First-principles data

With MACE-MPA-0 (machine-learned potential), we obtain for CsCl-type MnHg (Pm-3m) (-3% biaxial strain in the (111) plane) an energy difference ΔE with respect to the unstrained lattice of 17.50 meV/atom and a mean biaxial stress (tension positive) of -5.231 GPa. With PBEsol, we obtain for InBi (Immm) (+1% uniaxial strain along [100]) (remark: doubtful) an energy difference ΔE with respect to the unstrained lattice of 0.887 meV/atom. With LDA, we obtain for Si2GeSn (P-4m2) ((001) in-plane biaxial strain of +2.4%, no out-of-plane cell relaxation) an energy difference ΔE with respect to the unstrained lattice of 12.95 meV/atom and a mean biaxial stress (tension positive) of 3.578 GPa. With PET-OMat-S (machine-learned potential), we obtain for intermetallic WCo7 (Pmm2) (biaxially strained by +1.5% in the (100) plane) an energy difference ΔE with respect to the unstrained lattice of 5.338 meV/atom and a mean biaxial stress (tension positive) of 4.979 GPa.